Computed values

Formula & Space group & Case & Method & Remark & Result \\
\hline
α-quartz SiO2 & P3221, #154 & Cu_i-N_O associate, most favourable atomic arrangement for each defect charge & hybrid DFT (HSE06) & the supercell may bias an open shell's anisotropy; not checked against measurements & change in formation energy at a hydrostatic volume change of -1.5% (charge +1, Fermi level at the valence band top) 37 meV; change in formation energy at a hydrostatic volume change of +1.5% (charge +1, Fermi level at the valence band top) -30 meV; change in formation energy at -2% biaxial strain in the (001) plane (charge +1, Fermi level at the valence band top) 128 meV; change in formation energy at +2% biaxial strain in the (001) plane (charge +1, Fermi level at the valence band top) -101 meV; change in formation energy at -1% strain under uniaxial stress along [100] in the most favourable orientation (charge +1, Fermi level at the valence band top) 23 meV; change in formation energy at +1% strain under uniaxial stress along [100] in the most favourable orientation (charge +1, Fermi level at the valence band top) -24 meV \\
gaseous AlH(OEt) & - & name: ethoxohydridoaluminium & ωB97M-V//ωB97X-D3(BJ) & - & Al 3p share of the extra electron's orbital in the relaxed anion 47 %; Al 3s share of the extra electron's orbital in the relaxed anion 34 %; H 1s share of the extra electron's orbital in the relaxed anion 14 %; root-mean-square radius of the extra electron's orbital in the relaxed anion 2.0 Å \\
Ta(NH2)4 + NH2 dissociation channel of the isolated Ta(NH2)5 molecule & - & - & B2GP-PLYP-D3(BJ)//ωB97X-D3(BJ) & not checked against measurements & bond dissociation energy at 0 K 3.65 eV \\
the reaction 3 IrCp(CO)2(g) + 5 SiH3CH3(g) → Ir3Si5(s) + 3 CpH(g) + 5/2 C2H4(g) + 6 CO(g) + 17/2 H2(g) & - & - & RPBE//rev-vdW-DF2 & this method missed its lab check, putting depositions too far uphill & electronic reaction energy 3.34 eV; reaction free energy with each gas at 1 bar (200 °C) -4.41 eV; reaction free energy with each gas at 1 bar (300 °C) -5.84 eV; reaction free energy with each gas at 1 bar (400 °C) -7.26 eV \\